Simulation summary

Compound; Space group; Case; Method; Distance of the deepest anion-vacancy transition level from the closest band edge in DD-RSH-CAM [eV]
monoclinic Zn2InGaAl2Sn2N8; Pc, No. 7; V(N); the study of a defect in DD-RSH-CAM (in r²SCAN+rVV10's lattice); 0.26